First-principles data

amorphous indium zinc oxide with an atomic In:Zn ratio of 2:1, O atom (of a hydroxyl; neighbours Zn at 2.14 Å (which has 5 O), In at 2.17 Å (6 O), In at 2.22 Å (6 O); H at 0.980 Å; 0.98 Å from the defect) at interstitial H (charge +1; as a hydroxyl; nearest metals In at 2.6 Å, In at 2.6 Å, Zn at 2.7 Å, Zn at 2.8 Å and Zn at 3.0 Å), spectrum broadened by 1 eV, photon energies calibrated using the experimental ZnO peak by r2SCAN with a full core hole (remark: not checked against measurements; a learned potential made the glass; includes a lasting rearrangement of the glass) -> peak cross-section of the O K-edge absorption (1st of 2 peaks) 1.43 Mb, peak cross-section of the O K-edge absorption (2nd of 2 peaks) 0.82 Mb
reduced-density amorphous InGaZnO4 (ρ = 5.24 g cm⁻³), O atom (neighbours Ga at 1.81 Å (which has 4 O), Ga at 1.86 Å (4 O), Zn at 2.00 Å (4 O)), defect-free quenched configuration #8, spectral broadening 1 eV, measured ZnO peak used as the energy calibration standard by r2SCAN with half a core hole (remark: not checked against measurements; a learned potential made the glass) -> peak cross-section of the O K-edge absorption (1st of 2 peaks) 1.03 Mb, peak cross-section of the O K-edge absorption (2nd of 2 peaks) 1.14 Mb
amorphous indium gallium oxide with an atomic In:Ga ratio of 1:2, O atom (neighbours Ga at 1.92 Å (which has 4 O), In at 2.11 Å (5 O), In at 2.14 Å (6 O), Ga at 2.23 Å (6 O)), defect-free quenched configuration #2, spectral broadening 1 eV, measured ZnO peak used as the energy calibration standard by LAK with a full core hole on r2SCAN geometries (remark: not checked against measurements; a learned potential made the glass) -> peak cross-section of the O K-edge absorption (1st of 3 peaks) 1.06 Mb, peak cross-section of the O K-edge absorption (2nd of 3 peaks) 1.07 Mb, peak cross-section of the O K-edge absorption (3rd of 3 peaks) 0.37 Mb
amorphous gallium zinc oxide with an atomic Ga:Zn ratio of 2:1, O atom (neighbours Ga at 1.84 Å (which has 4 O), Ga at 1.84 Å (4 O), Zn at 2.05 Å (4 O); 2.13 Å from the defect) at an O vacancy (charge +2; the missing O was bonded to 1 Ga and 2 Zn; nearest metals Ga at 1.9 Å, Zn at 2.9 Å, Ga at 2.9 Å, Zn at 3.0 Å and Zn at 3.1 Å), spectrum broadened by 1 eV, photon energies calibrated using the experimental ZnO peak by r2SCAN with half a core hole (remark: not checked against measurements; a learned potential made the glass) -> peak cross-section of the O K-edge absorption (1st of 3 peaks) 0.92 Mb, peak cross-section of the O K-edge absorption (2nd of 3 peaks) 1.13 Mb, peak cross-section of the O K-edge absorption (3rd of 3 peaks) 0.73 Mb
amorphous In-Ga-Zn oxide (In:Ga:Zn = 2:3:1), O atom (neighbours Ga at 1.93 Å (which has 4 O), In at 2.22 Å (6 O), Zn at 2.22 Å (4 O), In at 2.34 Å (6 O); 3.91 Å from the defect) at an O vacancy (charge +2; the missing O was bonded to 1 In and 2 Ga; nearest metals In at 1.9 Å, Ga at 2.5 Å, Ga at 2.6 Å, Ga at 3.0 Å and Ga at 3.3 Å), 1 eV broadening, energy scale calibrated to ZnO's measured peak by LAK with a full core hole on r2SCAN geometries (remark: not checked against measurements; a learned potential made the glass) -> peak cross-section of the O K-edge absorption (the only peak) 1.26 Mb
amorphous multicomponent oxide with In, Ga and Zn cations in a mole ratio of 3:1:2, O atom (neighbours Zn at 2.02 Å (which has 4 O), Zn at 2.02 Å (4 O), In at 2.08 Å (5 O), In at 2.10 Å (5 O); 2.67 Å from the defect) at an O vacancy (charge +2; the missing O was bonded to 4 In; nearest metals In at 2.0 Å, In at 2.3 Å, In at 2.4 Å, In at 2.4 Å and Ga at 3.3 Å), spectrum broadened by 1 eV, photon energies calibrated using the experimental ZnO peak by r2SCAN with half a core hole (remark: not checked against measurements; a learned potential made the glass; includes a lasting rearrangement of the glass) -> peak cross-section of the O K-edge absorption (1st of 5 peaks) 0.80 Mb, peak cross-section of the O K-edge absorption (2nd of 5 peaks) 0.94 Mb, peak cross-section of the O K-edge absorption (3rd of 5 peaks) 1.01 Mb, peak cross-section of the O K-edge absorption (4th of 5 peaks) 0.68 Mb, peak cross-section of the O K-edge absorption (5th of 5 peaks) 0.62 Mb
amorphous gallium zinc oxide with an atomic Ga:Zn ratio of 5:1, O atom (neighbours Ga at 1.86 Å (which has 4 O), Ga at 1.86 Å (4 O), Ga at 1.90 Å (4 O)), defect-free quenched configuration #7, spectral broadening 1 eV, measured ZnO peak used as the energy calibration standard by LAK with a full core hole on r2SCAN geometries (remark: not checked against measurements; a learned potential made the glass) -> peak cross-section of the O K-edge absorption (the only peak) 1.23 Mb
amorphous In-Ga-Zn oxide (In:Ga:Zn = 3:1:1), O atom (neighbours Zn at 2.01 Å (which has 4 O), In at 2.12 Å (5 O), In at 2.15 Å (5 O), In at 2.18 Å (5 O)), defect-free, quenched sample 6, 1 eV broadening, energy scale calibrated to ZnO's measured peak by r2SCAN with half a core hole (remark: not checked against measurements; a learned potential made the glass) -> peak cross-section of the O K-edge absorption (1st of 2 peaks) 1.35 Mb, peak cross-section of the O K-edge absorption (2nd of 2 peaks) 0.89 Mb
amorphous multicomponent oxide with In, Ga and Zn cations in a mole ratio of 3:2:1, O atom (neighbours Ga at 1.84 Å (which has 4 O), In at 2.11 Å (6 O), In at 2.14 Å (5 O); 2.73 Å from the defect) at an O vacancy (charge 0; the missing O was bonded to 1 In and 2 Ga; nearest metals In at 1.7 Å, Ga at 1.8 Å, Ga at 2.6 Å, Ga at 3.1 Å and In at 3.8 Å), spectrum broadened by 1 eV, photon energies calibrated using the experimental ZnO peak by r2SCAN with a full core hole (remark: not checked against measurements; a learned potential made the glass) -> peak cross-section of the O K-edge absorption (1st of 4 peaks) 1.12 Mb, peak cross-section of the O K-edge absorption (2nd of 4 peaks) 0.83 Mb, peak cross-section of the O K-edge absorption (3rd of 4 peaks) 0.53 Mb, peak cross-section of the O K-edge absorption (4th of 4 peaks) 0.50 Mb
amorphous multicomponent oxide with In, Ga and Zn cations in a mole ratio of 2:1:1, O atom (neighbours Ga at 1.86 Å (which has 4 O), In at 2.25 Å (4 O), Zn at 2.25 Å (4 O), In at 2.29 Å (6 O); 2.45 Å from the defect) at an O vacancy (charge 0; the missing O was bonded to 1 In, 1 Ga and 1 Zn; nearest metals Ga at 1.5 Å, In at 1.7 Å, Zn at 2.0 Å, Ga at 3.1 Å and Zn at 3.5 Å), spectrum broadened by 1 eV, photon energies calibrated using the experimental ZnO peak by r2SCAN with half a core hole (remark: not checked against measurements; a learned potential made the glass) -> peak cross-section of the O K-edge absorption (1st of 3 peaks) 1.13 Mb, peak cross-section of the O K-edge absorption (2nd of 3 peaks) 1.19 Mb, peak cross-section of the O K-edge absorption (3rd of 3 peaks) 0.68 Mb
amorphous multicomponent oxide with In, Ga and Zn cations in a mole ratio of 1:1:2, O atom (of a hydroxyl; neighbours Zn at 2.08 Å (which has 4 O), Zn at 2.11 Å (4 O), In at 2.13 Å (5 O); H at 0.988 Å; 0.99 Å from the defect) at interstitial H (charge +1; as a hydroxyl; nearest metals Zn at 2.4 Å, Zn at 2.6 Å, Ga at 2.6 Å, In at 2.8 Å and Ga at 2.8 Å), spectrum broadened by 1 eV, photon energies calibrated using the experimental ZnO peak by r2SCAN with half a core hole (remark: not checked against measurements; a learned potential made the glass) -> peak cross-section of the O K-edge absorption (1st of 2 peaks) 0.56 Mb, peak cross-section of the O K-edge absorption (2nd of 2 peaks) 1.52 Mb